Within DD-RSH-CAM, an interstitial iron atom in rutile SnO2 (remark: a lower state may be missing; this method missed its lab check on levels) is found to have a photoluminescence linewidth at room temperature for recombination of a valence-band hole with the defect in charge state +2 of 0.71 eV.
Hafnium replacing aluminum in Al7BN8 [Cm] (ordered alloy, Wyckoff position 4b, coordinated by 4 N at an average distance of 1.90 Å) was studied in DD-RSH-CAM (remark: a lower state may be missing; this method missed its lab check on levels), where its photoluminescence linewidth at room temperature for recombination of a valence-band hole with the defect in charge state 0 equals 0.74 eV.
Within DD-RSH-CAM, antimony replacing indium in InAl7N8 [Cm] (ordered phase of the alloy) (remark: a charge may not be stable) is found to have a photoluminescence linewidth at room temperature for recombination of a valence-band hole with the defect in charge state +1 of 0.72 eV.
Within DD-RSH-CAM, phosphorus replacing nitrogen in ScAl7N8 [Cm] (ordered-alloy cell, site 2a, Al coordination number 4, mean interatomic distance to these Al atoms 1.94 Å) is found to have a free-to-bound emission linewidth at room temperature (electron capture in charge state +1) of 0.61 eV.